Calculated properties

According to hybrid DFT (HSE06), the polar Pca2₁ phase of Hf0.5Zr0.5O2 with 6.25 cat.% Ag and compensating vacancies on 4.69% of O sites (stress-free, one quasi-random Hf15Zr15Ag2O61 cell) has a mean static dielectric constant at fixed strain of 26.0, a static dielectric constant along the long a axis at fixed strain of 21.5, a low-frequency dielectric constant along [010], clamped cell of 24.4 and an εc at fixed strain (static, polar axis) of 32.2.
At the HISS level, the (Se_Si + N_Si) complex in diamond cubic Si in #227 (net spin 0 μB at charge +1 and 1 μB at charge 0) (remark: depends on the cell's size; such values missed their lab check) shows an emission linewidth at 0 K for hole capture by the 0 charge state of 0.06 eV.
At the r2SCAN+rVV10 level, a surface O atom (bonded to 3 Al; 3.7 Å below the adsorbate-free surface's top heavy atom) beside intact adsorbed GaEt3 on amorphous Al2O3 bearing 7.2 fluorine atoms per square nanometer (coverage 0.90 per nm²) (remark: one small patch, and a learned potential made the glass; the surface is metastable, as it has a lower form; a bond of the surface opens) shows a d_min(O–Al) of 1.79 Å and a largest bonded O–Al distance of 1.85 Å.
According to r2SCAN+rVV10, Bi-doped rutile TiO2 with 1 Bi replacing Ti and 1 interstitial H per 16 formula units (lowest arrangement found, stress-free, space group P1, the ideal rutile cell's axes a ≤ b) (remark: not checked against measurements; the rutile cell can't hold a distortion that may lower it; functionals disagree on how polar it is; the cell is polar, so this may be a frozen ferroelectric's response; undoped rutile TiO2 comes out much too soft; includes local shifts around the defects) has a P_ion (formal charges) of 6.4 μC/cm2.
At the PBEsol on HSE06 geometries level, the (N_As + Ga_As) complex in cubic GaAs (charge 0, spin 1, about Cs symmetry, nucleus: Ga with 4 Ga at 2.44 to 2.59 Å, part of the defect and with the most spin) (remark: the ground state is unsure) shows a spin-up minus spin-down electron count in the atom's Voronoi cell of 0.424 electrons.
At the r2SCAN+rVV10 level, the etch step (*O)3SiF + H2O(g) → (*O)2SiF(OH) + *OH (H2O breaking the Si-O back bond) on amorphous SiO2 with a free OH density of 1.4 nm⁻² (at the Si that starts bonded to F at 1.58, O at 1.63, O at 1.63 and O at 1.65 Å, whose 1.65 Å bond breaks, 1.45 nm² cell) (remark: not checked against measurements; one patch of a glass that a learned potential made; one site of one small amorphous model; the surface is metastable, as it has a lower form) shows an energy of adsorption before reaction (negative = favourable) of -0.95 eV and an energy change on forming the product from the separated reactants of -1.88 eV.
At the DFT (r2SCAN) level, a Ga atom (bonded to 5 O; 3.97 Å from the defect) at interstitial H (charge -1; as H on metal; nearest metals Ga at 1.5 Å, Ga at 2.6 Å, Ga at 3.4 Å, Ga at 3.4 Å and Ga at 3.5 Å) in a-Ga2O3 (remark: not checked against measurements; a learned potential made the glass; usually not the lowest form at this charge; without the cell's charged background, about 0.2 eV higher per unit of positive charge; with the core hole its sign may differ) shows a Ga 1s XPS binding energy shift (initial-state approximation) referenced to the mean of all Ga sites in the defect-free film of -0.28 eV and an initial-state Ga 1s core-level shift (CLS) from the same atom's binding energy in the pristine structure of 0.15 eV.
At the rev-vdW-DF2 level, subsurface hydrogen occupying an interstitial position in Cu(100) (the most weakly bound atom of an adsorbed layer of 15.4 H atoms/nm² (9 per cell), with the others left on the surface, most stable site up to 2.15 Å deep) (remark: a host atom moved far off its site; metastable, as a structure with another adatom moved lies lower) shows a h_H above the clean-surface top atomic plane of -1.75 Å, a distance between H and the closest Cu atom of 1.82 Å, a minimum separation between this H and the remaining H adatoms of 3.51 Å and a H Bader charge of -0.20 e.
At the HSE06 on r2SCAN geometries level, a Zn atom (bonded to 3 O; to 4 O without the defect; 2.16 Å from the defect) at an O vacancy with one H 4.0 Å away (charge -1; as H on metal; the missing O was bonded to 1 In, 1 Ga and 1 Zn; the metals nearest to the vacant site are Ga at 1.4 Å, In at 1.7 Å, Zn at 2.2 Å, Zn at 3.3 Å and In at 3.5 Å) in amorphous InGaZnO4 (remark: such values missed their lab check; a learned potential made the glass; metals trap two of the electrons, and in HSE06 such forms are almost never as stable as charge +1) shows a ⁶⁷Zn C_Q of 51.0 MHz.
According to ωB97X-D3(BJ), the transition state of the gas-phase ligand exchange Ni(acac)2 + Al(CH3)2Cl → Ni(acac)Cl + Al(acac)(CH3)2 (triplet path, step 2 of 2; acac: acetylacetonate) has an Al–O separation for the bond created by the reaction of 1.89 Å and an Al-O Mayer bond order (bond formed by the reaction) of 0.52.
According to HSE06 + transition-state theory with a kT/h prefactor, a Si dangling bond (backed by three N) near the interface of Si3N4 on the polar faces of Al0.25Ga0.75N (1.0 Å into the amorphous Si3N4 from interface 2, the N face, (000-1), of Al0.25Ga0.75N against Si3N4, total charge 0, reaction: Si-H + H′2 → Si-H′ + HH′) (remark: one path at one site in one model; not checked against measurements) has a log10 of the ZPE-corrected forward rate constant in s⁻¹ at 125 °C of -8.9, a log10 of the ZPE-corrected forward rate constant in s⁻¹ at 400 °C of 0.2, a log10 k_−1 (k_−1 in s⁻¹, reverse step, ZPE-corrected) at 125 °C of -17.8 and a log10 k_−1 (k_−1 in s⁻¹, reverse step, ZPE-corrected) at 400 °C of -5.0.
According to r2SCAN-D4//ωB97X-D3(BJ), the product complex of the gas-phase ligand exchange GaH2(C2H5) + AlH3 → GaH3 + AlH2(C2H5) (singlet) (remark: not checked against measurements) has an enthalpy at 298 K with respect to the infinitely separated reactants of -151.3 kJ mol⁻¹.
At the r2SCAN on HSE06 geometries level, the (Y_Zr + Hf_Zr) complex in baddeleyite (ZrO2) (charge +1, spin 1, about C1 symmetry, nucleus: Zr with 7 O at 2.09 to 2.18 Å, 2.18 Å from the atom with the most spin) (remark: the isotropic part is numerically unsure by about 3 MHz; the isotropic part lacks core polarization; in a test radical the isotropic part was over 25% off the all-electron value) shows a ⁹¹Zr isotropic hyperfine coupling constant of 11.1 MHz.
According to r2SCAN with half a core hole, the mean spectrum of 8 random O atoms in amorphous phase of In-Ga-Zn-O with 1:1:2 cation stoichiometry (defect-free, quenched sample 8, 1 eV broadening, energy scale calibrated to ZnO's measured peak) (remark: not checked against measurements; a learned potential made the glass) has a cross section at the 1st of 2 maxima in the O K-edge NEXAFS spectrum of 0.85 Mb and an O K-edge absorption cross section at the 2nd of 2 peaks of 0.98 Mb.
At the r2SCAN-D4//ωB97X-D3(BJ) level, the gas-phase protolysis Pt(CH3)2(cod) + CH3CH(CH3)OH → Pt(CH3CH(CH3)O)(CH3)(cod) + CH4 (cod: 1,5-cyclooctadiene) (remark: the same calculation in ωB97M-V missed its lab check on activation energies) shows an activation enthalpy at 298 K relative to the separated reactants on the singlet surface of 102.2 kJ mol⁻¹.
At the LAK level, Ru on Hf's site in a stack of amorphous HfO2 between Ru(0001) electrodes (8.5 Å from the electrode's outer plane at interface 1, in the amorphous HfO2, at a site bonded to 7 O, 10.5×10¹³ per cm²) (remark: one site in one model; includes a wider rearrangement of the stack; far spins add noise; not checked against measurements) shows a formation energy (EF = electrode Fermi level, μ_Ru and μ_Hf from hcp Ru and hcp Hf) of 7.40 eV.
At the r2SCAN+rVV10 on rev-vdW-DF2 geometries level, an ordered monolayer of the thiol C11H22S (R-SH → RS* + H*, R = undec-10-enyl, H* on a surface anion) on bare (10-10)-oriented GaN surface (remark: this kind of calculation missed its lab check) shows a most favourable monolayer density in terms of energy per molecule (of 2.43, 3.04 and 4.06) of 3.04 molecules/nm².
At the r2SCAN+rVV10 level, wurtzite GaN co-doped with Be (16.7% of cation sites) and Ge (16.7% of cation sites) (stress-free, one quasi-random Ga32Be8Ge8N48 cell) shows a V/N_cation of 21.27 Å^3, a lattice parameter ratio c/a of 1.628 and an internal parameter u averaged over the cell of 0.3765.
According to harmonic transition-state theory on optB88-vdW//rev-vdW-DF2, the step in which adsorbed CCHCHCHCHC and adsorbed O react to give adsorbed CCHCHCHCC and adsorbed OH on Ir(100) (remark: the same calculation in rev-vdW-DF2 missed its lab check on barriers) has a log10(kf/s⁻¹) at 200 °C, per site at unit coverages of 1.9, a log10(kf/s⁻¹) at 300 °C, per site at unit coverages of 4.0, a log10(kf/s⁻¹) at 400 °C, per site at unit coverages of 5.5 and a common logarithm of the rate constant of the back reaction in s⁻¹ per site, at 300 °C and unit coverages of 1.0.
At the ωB97M-V/C-PCM//B3LYP-D4 level, the aqueous oxidation of the Si-Si bond of SiH2-SiH2 in the ring SiH2(SiH2)4 (a cluster model of amorphous silicon) by H2O2 (3 further explicit waters, etchant at 1 mol/L, an alternative to the lowest path found, one-step oxidation) (remark: this method missed its lab check) shows a Gibbs energy of activation at 25 °C taken as the largest increase from the reactants or any preceding minimum of 148.0 kJ mol⁻¹.
At the DFT (r2SCAN) level, the F_i defect in Pd in #225 (most stable site, F next to 4 Pd) (remark: run without spin, though r2SCAN would give the crystal moments) shows a closest F-Pd contact of 2.06 Å and a distance between the F atom and the closest Pd site of the perfect lattice of 1.69 Å.
At the PBE0-D3(BJ)//ωB97X-D3(BJ) level, the gas-phase dissociative electron attachment e⁻ + IrCp(vtms) → IrCp⁻ + SiMe3(vinyl) (vtms: vinyltrimethylsilane) (remark: not checked against measurements) shows a thermochemical onset at 0 K of 2.44 eV.
According to r2SCAN on PBEsol geometries, randomly placed Ru atoms on W sites in WC in P-6m2 (2.9 per 100 lattice sites, or 6% of the W sites) has a g(EF), electronic density of states per atom at the Fermi level of 0.11 states/(eV atom).
At the r2SCAN molecular dynamics level, the recoil ejection of H from the surface of H-passivated Si0.5Ge0.5(100)-2×1 (one H on every dimer atom) after an uptake of 0.8 HCl/nm² (kick along the outward normal to the H atom, which has 1 H-Ge bond to the surface and lies 0.41 Å below the highest atom, 1.22 nm² cell at 0 K, one trajectory after a recoil of 3.327 eV) shows a surface-normal KE of H (t = 2.26 fs) of 2.31 eV, a surface-normal KE of H (t = 5.26 fs) of 1.01 eV, a surface-normal KE of H (t = 9.74 fs) of 0.46 eV and a surface-normal KE of H (t = 16.1 fs) of 0.23 eV.
According to hybrid DFT (HSE06), a bismuth-on-aluminum substitution in AlGaSb$_{2}$ in P-4m2, tetragonal (atomically ordered alloy) has a zero-phonon transition energy for hole capture by the q = 0 defect of 0.59 eV, a reorganization energy for hole capture by the q = 0 defect of 0.08 eV, a peak emission energy Eem for hole capture at charge 0 (if radiative) of 0.51 eV and an emission linewidth at 300 K for hole capture by the 0 charge state of 0.15 eV.
At the rev-vdW-DF2 level, RuCl2(CO)3(ads) on Cl-precovered Ru(0001) with an Cl areal density of 3.9 × 10^14 cm⁻² (1.02 nm² cell) (remark: this method missed its lab check on clean surfaces; the layer rearranges into a higher form than its reference, and a lower one may exist; an adsorbed state may be short-lived; it may split as it lands) shows a ΔΔE_ads vs. clean surface (positive = weaker binding) of 0.84 eV.
According to hybrid DFT (HSE06), the Hg_In defect in c-In2O3 (on the In site with 6 O neighbours at a mean 2.19 Å, net spin 0 μB at charge +1 and 1 μB at charge 0) (remark: such barriers missed their lab check, and real ones can be far lower) has a ΔEb for electron capture, q = +1 (classical, from potential energy curves along the configuration coordinate) of 0.10 eV and a Marcus electron-capture barrier, q = +1 of 0.17 eV.
At the r2SCAN with half a core hole level, an O atom (neighbours In at 2.02 Å (which has 4 O), In at 2.09 Å (5 O), In at 2.16 Å (5 O); 2.61 Å from the defect) at an O vacancy (charge 0; the missing O was bonded to 1 In, 1 Ga and 1 Zn; nearest metals Zn at 1.6 Å, Ga at 1.6 Å, In at 2.2 Å, Ga at 3.2 Å and Ga at 3.7 Å) in amorphous phase of In-Ga-Zn-O with 3:2:1 cation stoichiometry (1 eV broadening, energy scale calibrated to ZnO's measured peak) (remark: not checked against measurements; a learned potential made the glass) shows a cross section at the 1st of 2 maxima in the O K-edge NEXAFS spectrum of 0.84 Mb and an O K-edge absorption cross section at the 2nd of 2 peaks of 0.84 Mb.
At the transition-state theory on RPBE//r2SCAN+rVV10 level, the reaction N-H* + SnCl4 → N-SnCl3* + HCl (first ligand exchange) on β-Si3N4(0001) with 6.0 NH2 and 6.0 NH per nm² (1.50 nm² cell) (remark: r2SCAN+rVV10 missed its lab check on barriers) shows a log_10 r for barrier crossing from the gas phase (r in s⁻¹ per unoccupied site, p = 1 Torr, T = 100 °C) of -18.3, a log_10 r for barrier crossing from the gas phase (r in s⁻¹ per unoccupied site, p = 1 Torr, T = 200 °C) of -14.4, a log_10 r for barrier crossing from the gas phase (r in s⁻¹ per unoccupied site, p = 1 Torr, T = 300 °C) of -11.9 and a log_10 r for barrier crossing from the gas phase (r in s⁻¹ per unoccupied site, p = 1 Torr, T = 400 °C) of -10.1.
At the DFT (r2SCAN) level, interstitial B in amorphous Ta50C25N25 (relaxed from the largest voids, mean over sites) (remark: a learned potential made the glass) shows a Bader partial charge of boron at rest, not at the saddle point of 0.04 e, a volume enclosed by the zero-flux surfaces around B at its equilibrium site of 8.7 Å^3, a m_B at the local minimum of 0 μB and a nearest-neighbor distance of B in the relaxed structure of 1.56 Å.
According to DFT (r2SCAN), an O atom (bonded to 2 Ga and 1 Zn; 3.67 Å from the defect) at an O vacancy with one H 2.8 Å away (charge -1; as H on metal; the missing O was bonded to 2 Ga and 1 Zn; the metals nearest to the vacant site are Ga at 1.5 Å, Zn at 1.9 Å, Ga at 2.1 Å, Zn at 3.3 Å and Ga at 3.4 Å) in amorphous Ga-Zn oxide (Ga:Zn = 1:1) (remark: such values missed their lab check; a learned potential made the glass; metals trap two of the electrons) has a ¹⁷O quadrupolar coupling constant C_Q of 5.81 MHz and an asymmetry ηQ of the quadrupole coupling tensor of 0.40.
At the G0W0@ωB97X-D3(BJ)//ωB97X-D3(BJ) level, gaseous CoOF2 (name: difluorooxocobalt) (remark: not checked against measurements) shows an ionization energy of occupied level 13, counted from the highest, degenerate levels grouped of 16.5 eV, an ionization energy of occupied level 14, counted from the highest, degenerate levels grouped of 16.9 eV, an ionization energy of occupied level 15, counted from the highest, degenerate levels grouped of 17.2 eV, an ionization energy of occupied level 16, counted from the highest, degenerate levels grouped of 17.3 eV, an ionization energy of occupied level 17, counted from the highest, degenerate levels grouped of 17.9 eV and an ionization energy of occupied level 18, counted from the highest, degenerate levels grouped of 18.4 eV.